| Crystal | Symmetry | System | Method | Remark | N(E) within ~0.4 eV of E_F [states/eV per atom] |
|---|---|---|---|---|---|
| MoN | P6₃/mmc | substitutional oxygen impurity at the nitrogen site, 25% O doping | DFT-PBEsol | - | 0.593 |
| Ge₇C | C2/m | neutral vacancy on the carbon sublattice, simulation box of 32 atoms | DFT (LDA) | - | 0.171 |
| HfTiSi2 | Pmc21 | - | PW91 | doubtful: the average over energy may be far from the value at the Fermi level itself, and can even change the other way | 0.372 |
| WTeSe | Pm | - | r²SCAN+rVV10 | - | 0.218 |